First-principles data

crystal; space group; system; theory; remark; result
amorphous InGaZnO_x (In/Ga/Zn molar ratio 1/4/1); -; "11 non-hydroxyl O atoms (those within 4 Å of the defect) at interstitial H (charge +1; as a hydroxyl; nearest metals Ga at 2.4 Å, Ga at 2.6 Å, In at 2.6 Å, Ga at 2.8 Å and Ga at 2.9 Å)"; r²SCAN; "not checked against measurements; a learned potential made the glass; includes a lasting rearrangement of the glass; without the cell's charged background, about 0.2 eV higher per unit of positive charge"; mean O 1s binding energy shift in the initial-state approximation, relative to the same atoms without the defect 0.06 eV
the gas-phase dissociation GaH3(AsH3) → GaH2(AsH3) + H; -; -; r2SCAN-D4//ωB97X-D3(BJ); not checked against measurements; ΔE_diss(0 K) 3.31 eV
intralayer interstitial Pd in free-standing monolayer MoS2 (2H phase); -; -; HSE06; "the same atoms are lower as another defect; such sites, shapes and spins missed their lab check"; "net spin magnetic moment (q = +2) 0.0 μB; nearest-neighbor distance of the Pd atom (to S) in the +2 charge state 2.27 Å; Bader partial charge on the Pd atom, cell charge +2 0.02 e; net spin magnetic moment (q = +1) 1 μB; nearest-neighbor distance of the Pd atom (to S) in the +1 charge state 2.26 Å; Bader partial charge on the Pd atom, cell charge +1 0.04 e"
clean RuAl(110) surface; -; "Cl atom (bonded to W, and to Ru of the surface; Cl-W 2.32 Å, Cl-surface Ru 2.41 Å) of intact adsorbed WOCl4, θ = 1.00 nm⁻²"; RPBE ΔSCF on r2SCAN+rVV10 geometries; "not checked against measurements; at best metastable, as a reacted form is lower"; chemical shift of the chlorine 2p3/2 binding energy relative to chlorine bonded to tungsten in WOCl4 vapour, corrected by adding the work function of the adsorbate-free surface -2.07 eV
clean GaN(10-10) surface; -; "N atom (in C2H6N; bonded to 2 C, and to 2 Ga of the surface) of the adsorbed product of the step Hf(NMe2)4 → Hf(NMe2)3* + NMe2*, θ = 1.01 nm⁻²"; HSE06 ΔSCF on r2SCAN+rVV10 geometries; "not checked against measurements; the product may have lower forms"; N 1s binding energy shift relative to N bonded to 2 C and one Hf in gas-phase TDMAH 0.33 eV
acidic Si–O hydrolysis (cluster: Si(CH3)(OH)2-OSiH3, model for: low-k SiCOH, etchant: aq. H3O⁺); -; 1 M etchant, 3 more waters treated explicitly, associative channel; ωB97M-V/SMD//B3LYP-D4; "this method missed its lab check; probably too high, as the hydronium must stay beside the bond"; "ΔE‡_elec(gas) contribution to ΔG‡ (25 °C) -18.0 kJ mol⁻¹; implicit solvation term in ΔG‡ (25 °C) 45.7 kJ mol⁻¹; ZPE contribution to ΔG‡ at 25 °C 3.8 kJ mol⁻¹; thermal enthalpy term in the activation free energy at 25 °C -3.9 kJ mol⁻¹; entropy correction (-TΔS) to the Gibbs activation energy at 25 °C 60.1 kJ mol⁻¹"
MoNBr adsorbed on Mo/N-terminated β-Mo2N(001); -; -; rev-vdW-DF2; -; "nearest-neighbor distance from adsorbate Mo to surface Mo 2.66 Å; shortest Br–Mo bond length between adsorbate and surface 2.71 Å; shortest N–Mo bond length between adsorbate and surface 1.99 Å; Mo–Br bond length in the adsorbate 2.58 Å; Mo–N bond length in the adsorbate 1.77 Å"
gas-phase reaction As(NHMe)3 → As(NHMe)2 + NHMe; -; -; ωB97M-V//PBE0-D3(BJ); not checked against measurements; "bond dissociation enthalpy (BDE) at 298 K 269.3 kJ mol⁻¹; reaction Gibbs free energy at 298 K and 1 bar 213 kJ mol⁻¹; reaction Gibbs free energy at 500 K and 1 bar 175 kJ mol⁻¹; reaction Gibbs free energy at 700 K and 1 bar 137 kJ mol⁻¹"
alpha-Al2O3; R-3c; C on O's site next to N on O's site, charge +2, spin 1/2, about C1 symmetry, nucleus: Al with 5 O at 1.82 to 2.01 Å and 1 N at 2.25 Å, 3.17 Å from the atom with the most spin; PBEsol on HSE06 geometries; the isotropic part lacks core polarization; "a_iso(²⁷Al) 20.4 MHz; ²⁷Al anisotropic hyperfine constant b (A∥ = a + 2b) 2.64 MHz"
HfO2; Pca21; interstitial F, with the pure elements as reservoirs; rev-vdW-DF2 with HSE06 band edges; "a lower state may be missing; not checked against measurements"; "formation energy with the Fermi level at midgap -1.60 eV; lowest-formation-energy charge state at midgap -1 e"
clean (0001) surface of ruthenium; -; reaction CF3COOH → O2CCF3* + H*, cell footprint 1.01 nm², gas pressure set to 10 Pa; transition-state theory on optB88-vdW//r2SCAN+rVV10; r2SCAN+rVV10 missed its lab check on sticking probabilities; "Arrhenius activation energy of the reaction from the adsorbed state at 250 °C 0.39 eV; log10 k_fwd (k_fwd in s⁻¹, adsorbed reactant) at 250 °C 10.5; log10 of the reverse rate constant in s⁻¹ at 250 °C 1.1; log10 of the fraction of impinging molecules that react at 250 °C 0.0"
gaseous Co(tBu-dad)2; -; tBu-dad: 1,4-di-tert-butyl-1,4-diazabutadiene; PBE0-D3(BJ); -; "dipole moment 0.00 D; HOMO level -4.43 eV; calculated H-L gap 2.96 eV; zero-point vibrational energy (ZPVE) 1515.6 kJ mol⁻¹; S⦵(298 K) 783 J/(mol K); calculated harmonic wavenumber of the strongest IR absorption band 1254 1/cm"
reaction Ti(N(CH3)2)2* → Ti(CH3NCH2)(N(CH3)2)* + H* on Si-terminated C54-TiSi2(111); -; -; harmonic transition-state theory on RPBE//rev-vdW-DF2; the barrier may be too low, as DFT didn't follow the whole path; "decadic logarithm of the forward rate coefficient in s⁻¹ at 200 °C 2.8; decadic logarithm of the forward rate coefficient in s⁻¹ at 300 °C 4.5; decadic logarithm of the forward rate coefficient in s⁻¹ at 400 °C 5.7; log₁₀(k_−1/s⁻¹), reverse step, per site with θ = 1 for each reacting adsorbate, T = 300 °C 8.3"
InGaZnO4 (amorphous, low density, 5.53 g/cm³); -; "O atom (bonded to 1 In, 1 Ga and 2 Zn; 2.80 Å from the defect) at an O vacancy holding one H (charge +1; as H on metal; the missing O was bonded to 1 Ga and 3 Zn; nearest metals Ga at 1.9 Å, Zn at 2.1 Å, Zn at 2.7 Å, Zn at 3.3 Å and Zn at 3.4 Å)"; HSE06 on r2SCAN geometries; "such values missed their lab check; a learned potential made the glass"; ¹⁷O C_Q 1.60 MHz
a-HfO2 with Ru(0001) top and bottom electrodes; -; "O atom (bonded to 4 Hf at 2.11 to 2.27 Å; 3.3 Å into the amorphous HfO2 from the electrode's outer plane) in a stack"; PBEsol ΔSCF on r2SCAN geometries; "atoms' shifts narrowly missed their lab check; one small model of the interface; the stack has a lower, rebuilt form; the oxide's binding energies are probably too high"; O 1s CEBE (zero at EF, scale calibrated to one measured line) 530.59 eV
the reaction CH3C(CH)N* → CH3C(C)N* + H* on Al/Ni-terminated NiAl(110); -; -; rev-vdW-DF2; -; "breaking C-H bond distance at the TS 1.69 Å; ν‡ (magnitude of the imaginary frequency, fixed slab) 729 1/cm; net adsorbate charge at the transition state from Bader analysis -2.19 e; ΔE_ZPE‡ for the forward reaction -0.14 eV"